{"compound": "(010) CaAuBiSe3 surface", "space_group": "P2_1/m", "system": "film thickness 8.1 Å", "method": "HLE17", "ionization potential [eV]": 6.16}
{"compound": "(100) Cd2Zn3S3Se2 surface", "space_group": "Imm2", "system": "film thickness 6.0 Å", "method": "HSEsol+SOC", "ionization potential [eV]": 6.27}
{"compound": "GeAs2", "system": "2D slab", "method": "WC", "ionization potential [eV]": 5.24}
{"compound": "(100) MgPb4Se5 surface", "space_group": "C2/m", "system": "film thickness 12.2 Å", "method": "HSEsol", "ionization potential [eV]": 4.74}
{"compound": "PtNiS4", "space_group": "P2/m", "system": "2D slab, layer count 1", "method": "r2SCAN+D3(BJ)", "ionization potential [eV]": 6.37}
{"compound": "SrTeO4", "system": "slab cut parallel to the (100) plane, thickness ≈ 8 Å, Se substituted for the outermost O", "method": "HSE06", "ionization potential [eV]": 6.44}
{"compound": "(010) BaSnS3 surface", "space_group": "Pnma", "system": "film thickness 7.9 Å", "method": "r2SCAN", "ionization potential [eV]": 5.63}
{"compound": "KTlO2", "space_group": "R-3m", "system": "(11-20) surface, 5.2 Å film", "method": "LDA", "ionization potential [eV]": 4.88}
{"compound": "(110) CuGa2AsSe2 surface", "space_group": "Cmc2_1", "system": "film thickness 11.9 Å", "method": "SG4", "ionization potential [eV]": 4.61}
{"compound": "Na4InBr5", "space_group": "I4/m", "system": "(100) surface, 14.4 Å film", "method": "LDA", "ionization potential [eV]": 4.62}
{"compound": "(100) MgS surface", "space_group": "P4_2/mnm", "system": "film thickness 10.2 Å", "method": "HSE06", "ionization potential [eV]": 7.36}
{"compound": "(110) Rb2PdF3Br surface", "space_group": "Amm2", "system": "film thickness 5.4 Å", "method": "vdW-DF-C09", "remark": "doubtful: the cells may differ in a second way, such as a distortion that only some of them made, so their differences needn't come from the stated change", "ionization potential [eV]": 4.69}
{"compound": "(11-20) InGa4AsSb4 surface", "space_group": "R3m", "system": "film thickness 4.3 Å", "method": "HSE06", "ionization potential [eV]": 5.31}
{"compound": "(101) NaTlO2 surface", "space_group": "I4_1/amd", "system": "film thickness 12.8 Å", "method": "OFR2", "ionization potential [eV]": 4.53}
{"compound": "CdHg2Zn2Te5", "space_group": "I-4m2", "system": "(100) surface, 6.7 Å film", "method": "vdW-DF3-opt2", "ionization potential [eV]": 5.16}
{"compound": "(100) CsAlH2 surface", "space_group": "Cmcm", "system": "film thickness 14.8 Å", "method": "LDA", "ionization potential [eV]": 2.49}
{"compound": "(100) AgCu2PSe4 surface", "space_group": "I-42m", "system": "film thickness 5.7 Å", "method": "LDA", "ionization potential [eV]": 5.28}
{"compound": "Ga2BN3", "space_group": "Imm2", "system": "(100) surface, 5.9 Å film", "method": "HSE12s", "ionization potential [eV]": 6.25}
{"compound": "(100) Cd2SnSiAs4 surface", "space_group": "I-4", "system": "film thickness 12.0 Å", "method": "PBEsol", "ionization potential [eV]": 4.79}
{"compound": "(100) Cu2CdSiS4 surface", "space_group": "I-42m", "system": "film thickness 8.1 Å", "method": "HSE06", "ionization potential [eV]": 6.45}
{"compound": "(10-10) Cs3F2Cl surface", "space_group": "P-3m1", "system": "film thickness 11.4 Å", "method": "r2SCAN", "ionization potential [eV]": 5.59}
{"compound": "Mg2Pb3S3Se2", "space_group": "R3m", "system": "(11-20) surface, 6.0 Å film", "method": "TASK", "ionization potential [eV]": 4.54}
{"compound": "Mn2As2O7", "space_group": "C2/m", "system": "(110) surface, 10.4 Å film", "method": "HLE17", "remark": "not the ground state", "ionization potential [eV]": 8.26}
{"compound": "HfPt4S2Se8", "system": "2D slab", "method": "r2SCAN", "ionization potential [eV]": 5.61}
{"compound": "YHOSe", "space_group": "P21/m", "system": "(010) surface, 11.8 Å film", "method": "HSE06", "ionization potential [eV]": 5.44}
{"compound": "(110) Ra2PbTeO6 surface", "space_group": "Fm-3m", "system": "film thickness 6.2 Å", "method": "PBEsol", "ionization potential [eV]": 5.18}
{"compound": "(010) Li5ReN4 surface", "space_group": "Pmmn", "system": "film thickness 13.4 Å", "method": "HSE06", "ionization potential [eV]": 4.73}
{"compound": "AgCl", "space_group": "P42/mnm", "system": "(100) surface, 14.1 Å film", "method": "PBEsol", "ionization potential [eV]": 5.97, "experiment": "AgCl (Fm-3m): ionisation energy 7.55 eV (UPS)"}
{"compound": "Hf5SSe8Te", "space_group": "Cm", "system": "sheet, 2 layers", "method": "r2SCAN+D3(BJ)", "ionization potential [eV]": 5.74}
{"compound": "HfPt2S3Se3", "space_group": "Cm", "system": "2D slab, layer count 1", "method": "HSE06+D3", "remark": "doubtful", "ionization potential [eV]": 6.10}
{"compound": "Hf3S5Te", "space_group": "P31m", "system": "2D slab, 2-layer stack", "method": "HSE12", "ionization potential [eV]": 6.54}
{"compound": "(010) Ba2GeO2Te2 surface", "space_group": "P2_1/m", "system": "film thickness 6.4 Å", "method": "HSE03", "ionization potential [eV]": 5.43}